triclinic NbWO5(ClO2) (space group P-1, No. 2); r2SCAN+rVV10; density 5.09 g cm⁻³; E_hull (compound itself excluded from the hull) 113 meV/atom; atomisation energy per atom 5.52 eV/atom
Li2ZrTeO6 (space group R3); r²SCAN; density 5.10 g cm⁻³; E_hull (compound itself excluded from the hull) -2 meV/atom; atomisation energy per atom 5.12 eV/atom
orthorhombic InI (space group Cmcm, No. 63); r2SCAN+rVV10; density 5.58 g cm⁻³; atomisation energy per atom 2.57 eV/atom [experiment: density 5.32 g/cm³, cohesive energy 2.35 eV per atom]
orthorhombic BeICl (space group I212121, No. 24); r2SCAN+rVV10; density 3.52 g cm⁻³; E_hull (compound itself excluded from the hull) 35 meV/atom; atomisation energy per atom 3.36 eV/atom
orthorhombic Cs2LiCl3 (space group Cmcm, No. 63); r2SCAN+rVV10; density 3.42 g cm⁻³; E_hull (compound itself excluded from the hull) 9 meV/atom; atomisation energy per atom 3.45 eV/atom
Li2ZnO2 (space group P-4m2); r2SCAN+D4; density 3.96 g cm⁻³; E_hull (compound itself excluded from the hull) 89 meV/atom
orthorhombic BaTiB2O6 (space group Pmn21, No. 31); r²SCAN; density 3.96 g cm⁻³; E_hull (compound itself excluded from the hull) 56 meV/atom; atomisation energy per atom 6.61 eV/atom
Ti3Sn4Ge2F24 (space group C2); rev-vdW-DF2; density 4.05 g cm⁻³; E_hull (compound itself excluded from the hull) -3 meV/atom
SrZnOS (space group P63mc); r²SCAN; density 4.35 g cm⁻³; E_hull (compound itself excluded from the hull) -3 meV/atom; atomisation energy per atom 4.32 eV/atom
cubic La3Zn (space group Pm-3m, No. 221); r²SCAN; density 6.60 g cm⁻³; atomisation energy per atom 3.39 eV/atom; electronic DOS g(EF) 1.106 per eV per atom
trigonal LiBiTe2 (space group P3m1, No. 156); r2SCAN+rVV10; density 6.11 g cm⁻³; E_hull (compound itself excluded from the hull) 25 meV/atom; atomisation energy per atom 2.88 eV/atom
olivine-type Na2BeF4; r²SCAN; density 2.53 g cm⁻³; E_hull (compound itself excluded from the hull) -30 meV/atom; atomisation energy per atom 4.60 eV/atom [experiment: density 2.475 g/cm³ (orthorhombic S1_2)]
tetragonal HgCdSiTe4 (space group P-421m, No. 113); r²SCAN; density 5.81 g cm⁻³; E_hull (compound itself excluded from the hull) 10 meV/atom; atomisation energy per atom 2.44 eV/atom
rhombohedral Pm2GeBr2 (space group R-3m, No. 166); optB86b-vdW; density 5.70 g cm⁻³; E_hull (compound itself excluded from the hull) -32 meV/atom
RbLiZnO2 (space group I-4m2); r²SCAN; density 4.51 g cm⁻³; E_hull (compound itself excluded from the hull) -23 meV/atom; atomisation energy per atom 3.58 eV/atom
orthorhombic Ba4TlSn3 (space group Pmm2, No. 25); r²SCAN; density 5.68 g cm⁻³; E_hull (compound itself excluded from the hull) 4 meV/atom; atomisation energy per atom 3.27 eV/atom; electronic DOS g(EF) 0.44 per eV per atom
trigonal Ba3Mn2Cd4Sb6 (space group P-3m1, No. 164); r2SCAN+rVV10; density 6.00 g cm⁻³; E_hull (compound itself excluded from the hull) 27 meV/atom; atomisation energy per atom 3.06 eV/atom
hexagonal NaMgPb (space group P-62m, No. 189); GGA-PBE; density 5.23 g cm⁻³; E_hull (compound itself excluded from the hull) -4 meV/atom; atomisation energy per atom 1.98 eV/atom; electronic DOS g(EF) 0.28 per eV per atom
trigonal Cd2SeCl2 (space group P3m1, No. 156); r2SCAN+D4; density 4.74 g cm⁻³
Lu2BiThO4 (space group P4/mmm); r2SCAN+rVV10; density 10.24 g cm⁻³; E_hull (compound itself excluded from the hull) 36 meV/atom; atomisation energy per atom 7.06 eV/atom; electronic DOS g(EF) 0.07 per eV per atom
Ca2PI (space group R-3m); r2SCAN+rVV10; density 3.38 g cm⁻³; E_hull (compound itself excluded from the hull) -67 meV/atom; atomisation energy per atom 4.00 eV/atom
orthorhombic LaAuSe2 (space group Pbcm, No. 57); r²SCAN; density 8.10 g cm⁻³; atomisation energy per atom 4.59 eV/atom
trigonal IrPt2B3 (space group P-3m1, No. 164); r²SCAN; density 15.06 g cm⁻³; atomisation energy per atom 6.34 eV/atom; electronic DOS g(EF) 0.356 per eV per atom
ThSe (space group P-6m2); r²SCAN; density 9.48 g cm⁻³; atomisation energy per atom 5.88 eV/atom; electronic DOS g(EF) 0.575 per eV per atom [experiment: ThSe (NaCl type, Fm-3m): density 10.18 g/cm³ (X-ray density, X-ray diffraction)]
Cs2CaF4 (space group I4/mmm); r²SCAN; density 4.23 g cm⁻³; E_hull (compound itself excluded from the hull) -2 meV/atom; atomisation energy per atom 4.49 eV/atom
rhombohedral CsSc(CO3)2 (space group R-3m, No. 166); r²SCAN; density 3.40 g cm⁻³; atomisation energy per atom 5.96 eV/atom
monoclinic ZrSeS2 (space group Pm, No. 6); r2SCAN+rVV10; density 4.46 g cm⁻³; E_hull (compound itself excluded from the hull) 3 meV/atom; atomisation energy per atom 5.09 eV/atom
orthorhombic KN3 (space group Pnnm, No. 58); r2SCAN+rVV10; density 1.77 g cm⁻³; atomisation energy per atom 4.03 eV/atom [experiment: KN3 (I4/mcm): density 2.04 g/cm³ (293 K)]
tetragonal NaCuIn2S4 (space group I-42m, No. 121); r²SCAN; density 3.89 g cm⁻³; E_hull (compound itself excluded from the hull) 53 meV/atom
tetragonal CaPd2Be2 (space group I4/mmm, No. 139); r²SCAN; density 5.70 g cm⁻³; E_hull (compound itself excluded from the hull) 114 meV/atom; atomisation energy per atom 4.02 eV/atom; electronic DOS g(EF) 0.29 per eV per atom
cubic Ca2ZnH6 (space group Fm-3m, No. 225); LDA; density 3.04 g cm⁻³
cubic NaBiF6 (space group Fm-3m, No. 225); r²SCAN; density 3.69 g cm⁻³; atomisation energy per atom 3.41 eV/atom